AlAsSZn (R3m, no. 160) by TASK -> computed direct–fundamental bandgap difference (TASK) 0.00 eV
BaBr₃Cs (R3c, no. 161) by TASK -> computed direct–fundamental bandgap difference (TASK) 0.00 eV